compound & symmetry & method & remark & result \\
\hline
AlSiP & P3m1 & evGW0 from r2SCAN & - & least direct gap by evGW0 2.94 eV \\
GaP(100)/La$_{2}$Sn$_{2}$O$_{7}$(100) stack & - & r2SCAN+rVV10 & - & shortest distance across 1.89 Å \\
GaAs/In0.1875Al0.125Ga0.6875As on GaAs(001) & - & HSE06 + spin-orbit coupling & - & electron barrier from the first layer into the second -0.0557 eV; hole barrier from the first layer into the second -0.0191 eV; calculated first layer's gap 1.30 eV; calculated second layer's gap 1.23 eV \\
MoMg$_{3}$O$_{6}$ & R3 & r2SCAN & - & calculated least direct gap 2.98 eV \\
Bi$_{2}$O$_{2}$Se(101)/Si(111) stack & - & r2SCAN+rVV10 & - & shortest distance across 1.66 Å \\
Y$_{3}$Ge$_{5}$/Ga$_{2}$AsSb(001) & - & r2SCAN & - & interface energy -0.0589 J/m² \\
Ba$_{4}$As$_{2}$O(001)/cubic CdSe(110) heterostructure & - & r2SCAN+rVV10 with HSE06 band edges & - & valence offset (film less substrate) 1.06 eV; conduction offset (film less substrate) 0.799 eV \\
Mo$_{3}$Si(100)/Y$_{2}$BiO$_{2}$(001) stack & - & r2SCAN+rVV10 & - & work of separation 2.77 J/m²; shortest distance across 2.92 Å; contact potential 0.694 eV \\
ZrNi2Si3 & I4/mmm & r2SCAN & - & density 5.81 g/cm³; energy above competing phases -11 meV/atom; cohesive energy 5.55 eV/atom; states at Fermi level 0.33 per eV per atom \\
WTi (110) surface & Cmmm & r2SCAN & - & work function 4.26 eV \\
LiSnSe2 & P-1 & r2SCAN & - & bulk modulus 17 GPa \\
junction between SrZrO$_{3}$ and BaZrO$_{3}$ on a (001) BaZrO$_{3}$ substrate & - & a dielectric-dependent hybrid + spin-orbit coupling & - & hole barrier from the first layer into the second -0.185 eV; calculated first layer's gap 5.77 eV; calculated second layer's gap 5.16 eV \\
Al(111)/CdCl$_{2}$(0001) stack & - & r2SCAN+rVV10 & this method failed a lab check: work of separation & work of separation 0.230 J/m² \\
Ag(100)/PbPo(100) stack & - & r2SCAN+rVV10 & - & shortest distance across 2.88 Å; interface dipole 0.247 eV \\
Pnma SrH2(100) on Fd-3m Ge(110), fit 2 & - & r2SCAN+rVV10 & - & work of separation 1.28 J/m²; shortest distance across 1.60 Å; interface dipole -0.721 eV \\
Si$_{2}$CN$_{4}$(100)/GeSe(100) stack & - & r2SCAN+rVV10 & - & work of separation 0.660 J/m²; shortest distance across 1.95 Å; interface dipole 0.959 eV \\
hexagonal GaN(10$\bar{1}$0)/Cu$_{2}$CdSiSe$_{4}$(110) stack & - & r2SCAN+rVV10 & - & work of separation 0.724 J/m²; shortest distance across 1.94 Å; interface dipole -0.472 eV \\
Mg$_{2}$SiO$_{4}$(101)/MgAl$_{2}$O$_{4}$(100) heterostructure, fit 2 & - & r2SCAN+rVV10 with HSE06 band edges & - & valence offset (film less substrate) 0.475 eV; conduction offset (film less substrate) -0.0136 eV \\
cubic CdS(110)/Lu$_{2}$Ti$_{2}$O$_{7}$(110) stack & - & r2SCAN+rVV10 & - & work of separation 0.521 J/m²; shortest distance across 2.17 Å; interface dipole 0.788 eV \\
Ag(001) on HfGeO4(001) (scheelite structure) & - & r2SCAN+rVV10 with HSE06 band edges & - & electron barrier 1.40 eV \\
R-3m MoB2(01-12) on I41/a HfGeO4(112) & - & r2SCAN+rVV10 & this method failed a lab check: work of separation & work of separation 2.54 J/m² \\
a-Sr$_{0.8}$Mg$_{0.2}$O/GaN & - & dielectric-dependent PBE0 & a learned potential made the glass & calculated insulator gap 4.58 eV \\
Nb$_{3}$Te$_{2}$ & I4/mmm & r2SCAN & - & work of adhesion to MgO(001) by r2SCAN 0.12 J/m² \\
junction between GaN and In$_{0.0625}$Al$_{0.1875}$Ga$_{0.75}$N on a (0001) In$_{0.0625}$Al$_{0.9375}$N substrate & - & HSE06 + spin-orbit coupling & - & electron barrier from the first layer into the second 0.0156 eV; calculated first layer's gap 3.30 eV; calculated second layer's gap 3.36 eV \\